HLE17 run on Mg₂CuAl, slab cut parallel to the (0001) plane, about 13 Å thick, orientation given in the ordered crystal's axes, with zinc in place of the outermost magnesium finished: D(E) averaged from about 0.2 eV below to about 0.2 eV above E_F = 0.312 states/eV per atom
PBEsol run on La₄GeSb, slab cut parallel to the (001) plane, about 9 Å thick, orientation given in the ordered crystal's axes, with bismuth in place of the outermost antimony finished: D(E) averaged from about 0.2 eV below to about 0.2 eV above E_F = 1.423 states/eV per atom
optB88-vdW run on (110)-oriented Ru₃Ir₂NiAl₂ surface (P4/mmm, tetragonal), thickness t = 5.8 Å (remark: doubtful: it includes the strain energy of another functional's geometry) finished: surface energy σ = 2.8 J m⁻²
HSE06 run on Ba₃Nb₄O₁₂ (Im3̄m, cubic), Ba_{Nb}⁰, 38-atom supercell, referenced to the pure elements (remark: doubtful: it includes the strain energy of another functional's geometry) finished: ΔE_f = -0.2 eV
r2SCAN run on WTiO₄ (I4̄m2, tetragonal), N_{O} (next to 2 Ti and 1 W), dopant: N, 25% finished: lattice constant c = 9.483 Å, average distance from the dopant site to its 3 nearest neighbors = 1.952 Å, atomic volume change ΔΩ/Ω_0 = 8.477 %
HSE06+D3(BJ) run on GaAl₂Te₃ (C2/m, monoclinic), 2D sheet, 2-layer slab finished: calculated E_g = 2.2 eV
BEEF-vdW run on Ta₂RuSi₂ (C2/m, monoclinic), Vac_{Ta}⁰, 30-atom supercell, referenced to the pure elements finished: ΔE_f = 2.7 eV
r2SCAN run on Pd4AuSn (C2/m), (010) surface, 7.9 Å film finished: WF = 4.7 eV
HSEsol run on (010)-oriented CuHgSI surface (Pna2₁, orthorhombic), thickness t = 8.3 Å finished: ionization energy = 6.1 eV
LDA run on LaSc₂BiO₆ (Pmm2, orthorhombic), Fᵢ⁰, 30-atom supercell, referenced to the pure elements (remark: doubtful: it includes the strain energy of another functional's geometry) finished: ΔE_f = -1.9 eV
r2SCAN run on ZrCrGe (P31m, trigonal) finished: a-axis length = 6.842 Å, lattice constant c = 3.774 Å
r2SCAN run on (112̄0)-oriented BaCu₂In surface (R3̄m, rhombohedral), thickness t = 9.0 Å finished: D(E) averaged from about 0.2 eV below to about 0.2 eV above E_F = 0.620 states/eV per atom
HSE12 run on (112̄0)-oriented La₂Y₃ surface (R3̄m, rhombohedral), thickness t = 7.2 Å finished: calculated E_g = 0.0 eV
r²SCAN+D3(BJ) run on Ba2Lu2O5 (P4/mmm), Sc substituting for Lu, 1 in 8 finished: calculated widest DOS gap near the Fermi level E_F = 2.378 eV, calculated E_LUMO − E_HOMO = 2.378 eV
rVV10 run on TeAsCl (P3m1, trigonal), 2D sheet, 3-layer slab (remark: doubtful) finished: WF = 3.6 eV
HSE06 run on (010)-oriented MgCdZnS₃ surface (Imm2, orthorhombic), thickness t = 7.9 Å finished: electron affinity = 3.4 eV
HSE06 run on SrSbO₂Cl (Cmcm, orthorhombic), Sb_{Sr}⁰, 30-atom supercell, referenced to the pure elements (remark: doubtful: it includes the strain energy of another functional's geometry) finished: ΔE_f = 6.7 eV
HISS run on La₄Zn₃Ga (R3̄m, rhombohedral) finished: D(E) averaged from about 0.2 eV below to about 0.2 eV above E_F = 0.904 states/eV per atom
PBEsol run on Fr₅AuBr₄ (Fmmm, orthorhombic), Se_{Br} (site 2 of 2), on 1 of 12 sublattice sites (remark: doubtful: it relaxed to a cell whose proportions differ from the given one's by over 8%) finished: substitutional energy = 3.0 eV
r2SCAN run on LaYAgAl (P4mm) finished: a-axis length = 3.622 Å, lattice constant c = 7.803 Å
HSE12s run on TiTa₂W₃ (P4/mmm, tetragonal), Mo_{Ta}, on 1 of 8 sublattice sites finished: D(E) averaged from about 0.4 eV below to about 0.4 eV above E_F = 0.866 states/eV per atom
r2SCAN run on Co2PtCu4Al3 (P3m1), Ni substituting for Cu (site 4 of 4), 1 in 12 finished: substitutional energy = -0.1 eV
r2SCAN run on Mn₄FeRu₃Ni₄Ga₄ (P4̄3m, cubic) finished: formation energy = -0.3 eV atom⁻¹
r2SCAN run on (0001)-oriented Ag₂Cu₃ surface (R3̄m, rhombohedral), thickness t = 10.7 Å finished: D(E) averaged from about 0.2 eV below to about 0.2 eV above E_F = 0.280 states/eV per atom